First-principles data

crystal & case & functional & remark & result \\
\hline
Si(111) with one F on each top Si atom & etch step (*Si)3Si• + FNO(g) → (*Si)3SiF + NO(g) (the dangling bond taking F from FNO), periodic surface cell, 1.15 nm² in area & HSE06-D3(BJ)//r2SCAN+rVV10 with a CCSD(T) cluster correction & not checked against measurements & reaction energy ΔE = E(separated products) − E(separated reactants) -3.16 eV; reaction energy to the adsorbed products, referenced to the separated reactants, excluding desorption -3.24 eV; product desorption energy 0.08 eV \\
ferroelectric Pca2_1 Hf$_{0.5}$Zr$_{0.5}$O$_2$(001) film sandwiched between Mo(110) electrodes under short-circuit conditions & 8 cation planes thick, ordered alloy, bcc Mo strained to fit the film, abrupt single-domain model, polarization counted from cubic fluorite, with 1/2 F added for each outermost cation at its top interface, at the top electrode & RPBE on r2SCAN+rVV10 geometries & the same calculation in r2SCAN+rVV10 missed its lab check; includes any change in the interface's bonding & switching-induced shift of the electron injection barrier (P away from minus toward the electrode) -0.34 eV \\
α-cristobalite SiO2(101) with 4.9 single silanols per nm² & reaction O-MoCl4* + H2O + H2O → O-MoCl3(OH)* + HCl + H2O (co-reactant's ligand exchange; following O-H* + MoCl5 → O-MoCl4* + HCl; the grafted Mo is bonded to one O of the surface), 1.63 nm² cell & transition-state theory on r2SCAN+rVV10 & this method missed its lab check on barriers; the products lie above the transition state; the saddle may be that of another motion & log10 k (s⁻¹) for barrier crossing starting from an intermediate, 100 °C 2.8; log10 k (s⁻¹) for barrier crossing starting from an intermediate, 200 °C 5.3; log10 k (s⁻¹) for barrier crossing starting from an intermediate, 300 °C 6.9; log10 k (s⁻¹) for barrier crossing starting from an intermediate, 400 °C 8.1 \\
W(110)-(2×1)-O (0.5 ML, threefold hollow sites) & tetrakis(ethylmethylamido)hafnium adsorbed, 1.13 nm² of surface per supercell & transition-state theory on optB88-vdW//r2SCAN+rVV10 & not checked against measurements; crowded by its periodic images & activation energy of non-dissociative desorption at 250 °C (Arrhenius) 2.33 eV; log10 of the first-order rate constant for molecular desorption in s⁻¹ at 150 °C -3.7; log10 of the first-order rate constant for molecular desorption in s⁻¹ at 250 °C 1.6; log10 of the first-order rate constant for molecular desorption in s⁻¹ at 350 °C 5.2; log10 of the first-order rate constant for molecular desorption in s⁻¹ at 450 °C 7.8 \\
adsorbate-free Ru (0001) facet & surface Ru atom (bonded to 9 Ru, and to N of the adsorbate; 0.4 Å above the adsorbate-free surface's top heavy atom) beside reacted NF3 (split into N (on Ru) and 3 × F (on Ru)), adsorbate coverage of 0.99 per nm² & r2SCAN+rVV10 & other products may be lower & length of the shortest ruthenium–ruthenium bond 2.72 Å; longest Ru–Ru bond 2.96 Å; Ru(surface)-N(adsorbate) bond distance 1.62 Å \\
rs-AlN doped with 8.33 cation% Zn and 8.33 anion% O & fully relaxed Al$_{44}$Zn$_4$N$_{44}$O$_4$ supercell, one special quasi-random structure & DFT-PBEsol & not checked against measurements & lattice parameter a 4.067 Å \\
GaF3(01-12) at its fivefold site & reaction Ga* + 3 F* + 2 SiI4(g) → Ga vacancy + GaFI2(g) + 2 SiFI3(g) at a top Ga atom (originally bonded to 5 F), 2.01 nm² cell & ωB97M-V//r2SCAN+rVV10 & r2SCAN+rVV10 missed its lab check on which materials etch & net reaction energy per atom removed 2.20 eV \\
amorphous mixed oxide of indium, gallium and zinc in the atomic proportions 2:2:1 & O atom (bonded to 2 Ga and 1 Zn at 1.82 to 1.97 Å), quenched sample no. 2, free of defects & r2SCAN with semicore states & such values missed their lab check; a learned potential made the glass & NQCC C_Q for ¹⁷O 5.23 MHz \\